Q: What does PET-MAD-S 1.6 (machine-learned potential) give for ordered Mo₀.₅W₁.₅Nb (space group P4/mmm, No. 123) (remark: without LO-TO splitting)?
A: The maximum zone-center phonon frequency (no LO-TO splitting) is 223 1/cm.